* CaSn2S3 (I4/mmm), [100] axis strained uniaxially by +0.5%: DFT-PBEsol energy relative to the unstrained cell 0.136 meV/atom, uniaxial stress, positive in tension 0.373 GPa
* Ga4Al2P3As3 (P-4m2), [100] axis strained uniaxially by +1.5%: PET-OMat-S (machine-learned potential) energy relative to the unstrained cell 1.690 meV/atom, uniaxial stress, positive in tension 1.609 GPa
* NaHf2N3 (P-3m1), +0.5% biaxial strain in the (0001) plane: DFT-r2SCAN energy relative to the unstrained cell 0.967 meV/atom, mean in-plane stress, positive in tension 2.440 GPa
* InAl2N3 (P3m1), [0001] axis strained uniaxially by -3%: PBEsol+D3(BJ) energy relative to the unstrained cell 11.46 meV/atom, uniaxial stress, positive in tension -10.10 GPa